DFT results

ordered PbS$_{0.5}$Se$_{0.5}$ (110) surface (P4/mmm, tetragonal), 12.0 Å thick film by LDA (remark: doubtful: it includes the strain energy of another functional's geometry) → E$_{surf}$ 0.3 J/m^2
NbWSeS3 (Cm) by PET-MAD-S 1.6 (machine-learned potential) (remark: doubtful: it includes the strain energy of another functional's geometry) → ΔE$_{mix}$ vs. Pm NbWS$_4$ and Pm NbWSe$_4$ -9.463 meV per atom
ZrSiS (P4/nmm), (100) surface, 12.4 Å film by r2SCAN → E$_{vac}$ − E$_F$ 4.6 eV
TiWTaC3 (Pm), neutral Ti vacancy (site 1 of 2), 24-atom cell, from the pure elements by PBE → formation enthalpy 4.7 eV
AlSb, (100) film, about 14 Å thick by PBE → E$_{vac}$ − E$_F$ 4.1 eV
ZrPt (001) surface (Cmcm, orthorhombic), 6.4 Å thick film by PBEsol → density of electronic states g(E) within roughly 0.2 eV on either side of the Fermi level 0.908 states/eV per atom
ordered Sn$_{0.25}$Ge$_{0.625}$Si$_{0.125}$ (P3m1, trigonal), substitutional In impurity at the Sn site (next to 3 Ge and 1 Si), 1 in every 8 substituted by PBEsol → substitution energy 0.3 eV
InGaNAs (11$\bar{2}$0) surface (P3m1, trigonal), 3.7 Å thick film by RPBE+D3 → electron affinity χ 3.4 eV